Simulation summary

| Compound | System | Method | Remark | Uncorrected reaction energy for N uptake by the stoichiometric interface from N$_2$ at 0 K [eV per N added] |
|---|---|---|---|---|
| a shorted capacitor of polar (Pca21) Hf0.5Zr0.5O2 (001) between W(110) electrodes | 8 cation planes thick, ordered alloy, bcc W strained to fit the film, abrupt single-domain model, polarization counted from cubic fluorite, with 1/2 N added for each outermost cation at its top interface, polarized toward the top interface | LDA on r2SCAN+rVV10 geometries | not checked against measurements; includes any change in the interface's reconstruction | -2.50 |
| a shorted capacitor of polar (Pca21) Hf0.5Zr0.5O2 (001) between Ti-ended TiN(111) electrodes | 8 cation planes thick, ordered alloy, rock-salt TiN strained to fit the film, abrupt single-domain model, polarization counted from cubic fluorite, with 1/2 N added for each outermost cation at its top interface, polarized toward the top interface | r2SCAN+rVV10 | not checked against measurements; the reference film became distorted at an interface; includes any change in the interface's reconstruction | -3.80 |
| a shorted capacitor of wurtzite Al0.67Sc0.33N (0001) between Pt(111) electrodes | 8 cation planes thick, ordered alloy with zigzag chains of the rarer cation, fcc Pt strained to fit the film, abrupt single-domain model, with 2/3 N added for each outermost cation at its top interface, polarized away from the top interface | spin-polarized r2SCAN+rVV10 on geometries relaxed without spin | not checked against measurements; an electrode reconstructed; includes any change in the interface's reconstruction | 1.15 |
| short-circuited Mo(110)/wurtzite Al$_{0.67}$Sc$_{0.33}$N(0001)/Mo(110) capacitor | 8 cation planes thick, ordered alloy with zigzag chains of the rarer cation, bcc Mo strained to fit the film, abrupt single-domain model, with 1 N added for each outermost cation at its top interface, polarized toward the top interface | PBEsol with a finer k-mesh on r2SCAN+rVV10 geometries | not checked against measurements; includes any change in the interface's reconstruction | -1.76 |
| short-circuited TiN(111)/Al$_{0.67}$Sc$_{0.33}$N(0001)/TiN(111) capacitor with a wurtzite film and Ti-terminated electrodes | 8 cation planes thick, ordered alloy with zigzag chains of the rarer cation, rock-salt TiN strained to fit the film, abrupt single-domain model, with 2/3 N added for each outermost cation at its top interface, polarized away from the top interface | RPBE on r2SCAN+rVV10 geometries | not checked against measurements; the electrode is strained by up to 5.6%; an electrode reconstructed; includes any change in the interface's reconstruction | -1.16 |